Computed values

crystal, system, method, harmonic frequency ω [cm⁻¹]
otherwise H-terminated Si(001)-2×1, "band of the bend of SiH bonded to Cl and two Si (the lower in wavenumber of 2 such; one mode per cell) at the reacting site before the step Cl* + H* → HCl(g) (with both atoms from the first of two neighbouring top atoms that aren't dimerised (SiH-Cl and GeH-H); each site atom also has an outer H), simulation cell of 2.4 nm²", DFT (PBEsol), 611